DFT results

rhombohedral SrRhZnIn (R3m) by PET-OMAD-S (machine-learned potential) -> enthalpy of formation -0.34 eV/atom
TiSi3O8 (Pmmm), neutral O vacancy (site 2 of 4), 36-atom cell, from the pure elements by MACE-MPA-0 (machine-learned potential) -> energy of formation 5.88 eV
trigonal Ga<sub>3</sub>Al<sub>3</sub>P<sub>4</sub>As<sub>2</sub> (P3m1), neutral As-on-Al antisite defect (AsAl) (site 1 of 3), 48-atom simulation cell by r2SCAN -> avg. 1NN radial relaxation around the defect (+ outward, − inward) 0.143 angstrom, largest displacement magnitude among host-lattice atoms 0.241 angstrom
Li2ZnHfS4 (P-42m) by r2SCAN -> elastic stiffness coefficient c<sub>44</sub> 20.02 GPa, ω<sub>max</sub>(Γ) of the simulation cell 378.1 1/cm, Voigt-Reuss-Hill Poisson ratio ν<sub>VRH</sub> 0.332, isotropic aggregate V<sub>P</sub> 4.232 km/s, polycrystalline shear wave velocity 2.125 km/s, Debye characteristic temperature from elastic data 255.2 K
Ag4Cu (C2/c), (110) surface, 8.7 Å film by HISS -> calculated E<sub>g</sub> 0.00 eV
monoclinic MgHgS<sub>2</sub> (010) (Cm), 10.3 Å thick film by PBEsol+D3 -> calculated E<sub>g</sub> 1.65 eV
monoclinic MoAl<sub>4</sub> (Cm), Mg substituting for Mo (MgMo) (10-fold site), 1-in-6 replacement by r2SCAN+SOC -> density of states within about 0.4 eV of the Fermi energy 0.282 states/eV per atom
monoclinic MgIrP (010) (P2<sub>1</sub>/c), 5.2 Å thick film by LDA (remark: doubtful: it includes the strain energy of another functional's geometry) -> surface energy γ 1.75 J/m^2
monoclinic HfGeSiN<sub>4</sub> (Cm), Ta substituting for Hf (TaHf) (6-fold site), 1-in-4 replacement by r2SCAN (remark: doubtful) -> substitution energy E<sub>sub</sub> 1.95 eV
orthorhombic LaHfAu<sub>2</sub>Ga<sub>2</sub> (Amm2), neutral Au vacancy (VAu), 24-atom simulation cell by AM05 (remark: doubtful: the average over energy may be far from the value at the Fermi level itself, and can even change the other way) -> density of states within about 0.4 eV of the Fermi energy 0.665 states/eV per atom
monoclinic TaPd<sub>2</sub>Au<sub>6</sub> (C2/m) by MACE-MPA-0 (machine-learned potential) -> softest optical mode frequency at q = 0 (negative if unstable) 62.22 1/cm
monoclinic V<sub>2</sub>NiSi<sub>2</sub> (C2/m), Cu substituting for Ni (Cu<sub>Ni</sub>), 1-in-6 replacement by HISS (remark: doubtful: the cell isn't fully relaxed) -> density of states within about 0.4 eV of the Fermi energy 0.305 states/eV per atom